Computed values

Q: What does rev-vdW-DF2 give for F in place of one Si atom 0.6 Å below the Si-terminated C54-TiSi2(111) surface (axes a < b < c, F relaxes off the site) (remark: this method missed its lab check on pure metals; the clean surface is partly reconstructed)?
A: The substitutional formation energy E$_f$ (μ_F from gaseous HF minus 1/2 H$_2$, μ_Si from bulk solid Si) is -0.53 eV and the E$_{seg}$ (vs. equivalent site 4.4 Å deep, negative when this site is preferred) is -2.42 eV.

Q: What does B2GP-PLYP-D3(BJ)//ωB97X-D3(BJ) give for the gas-phase dissociative ionization e⁻ + TiCpBr → TiBr⁺ + Cp + 2 e⁻ (remark: not checked against measurements)?
A: The minimum energy thermochemically required for the reaction at 0 K is 11.67 eV.

Task: estimate the LDA on r²SCAN+rVV10 geometries result for substitutional Al_Hf defect at the (010) 180° domain wall of Pca2_1 HfO$_2$ (with the tetragonal pattern reversed and the polar layers in register, which is locally Pbca, charge -1, defect at (0, 0, 0) of the non-polar parent's cell, one defect per 53 Å² of wall, wall moving with oxygen staying in its cation tetrahedron) (remark: not checked against measurements).
Answer: domain-wall motion barrier without the defect, for the same wall area 1.975 eV

Q: What does r²SCAN on HSE06 geometries give for an aluminum-site vacancy in wurtzite AlN (charge 0, spin 3/2, about C3v symmetry, nucleus: N with 4 Al at 1.88 to 1.90 Å, 2.94 Å from the atom with the most spin, mean of 6 alike)?
A: The quadrupolar coupling constant C$_Q$ for nitrogen-14 is 0.09 MHz and the Voronoi spin population of the atom is 0.034 electrons.

Task: estimate the DFT (r2SCAN) result for an O atom (bonded to 2 In and 2 Zn; 2.80 Å from the defect) at an O vacancy (charge +2; the missing O was bonded to 1 In and 4 Zn; nearest metals Zn at 2.0 Å, Zn at 2.0 Å, In at 2.3 Å, Zn at 2.8 Å and Zn at 2.9 Å) in a-In-Zn-O (cation ratio In:Zn = 1:3) (remark: not checked against measurements; a learned potential made the glass; without the cell's charged background, about 0.2 eV higher per unit of positive charge; with the core hole its sign may differ).
Answer: initial-state O 1s binding energy relative to the average for oxygen in the defect-free film 0.49 eV and initial-state O 1s core-level binding energy shift relative to the same atom in the defect-free structure 0.03 eV

Task: estimate the optB88-vdW on rev-vdW-DF2 geometries result for an ordered monolayer of the thiol C2H6S (R-SH → RS* + ½ H2, R = ethyl) on bare Cu(111) (5.21 molecules per nm², 2 per cell) (remark: not checked against measurements; noisy by about 0.05 eV).
Answer: bare-substrate work function 5.08 eV

Q: What does r²SCAN + spin-orbit coupling + Boltzmann transport with a constant mean free path give for Ag$_5$Ba (P6/mmm, no. 191) (structure optimized with r2SCAN) (remark: not checked against measurements)?
A: The orbital MR (B ⊥ I, Bλ = 100 T nm, three-axis average) is 3.7 %, the orbital MR (B ⊥ I, Bλ = 1000 T nm, three-axis average) is 73 %, the orbital Δρ$_∥$/ρ$_0$ averaged over three axes at Bℓ = 100 T·nm is 1.9 % and the orbital Δρ$_∥$/ρ$_0$ averaged over three axes at Bℓ = 1000 T·nm is 32 %.

Q: What does r²SCAN on r²SCAN+rVV10 geometries give for an unsupported (10-10) slab of corundum-type α-Al$_2$O$_3$ (space group R-3c) containing 12 cation layers (indexing cell: 4.8 × 4.8 × 13.0 Å, adsorbate: O (as peroxide), coverage per face: 2 O per 62 Å² cell) (remark: not checked against measurements)?
A: The surface energy per unit area (mean of both faces, relative to the crystal and free O2 at 0 K) is 2.2 J/m^2, the total energy minus the energies of α-phase bulk (corundum, R-3c) and isolated O$_2$ at 0 K is 358.9 meV per cation, the E$_{ads}$ per O bound as peroxide (vs. bare film + O$_2$, negative if favorable) is -0.305 eV and the absolute electrostatic potential energy difference between the vacuum regions on either side of the slab is 0.00 eV.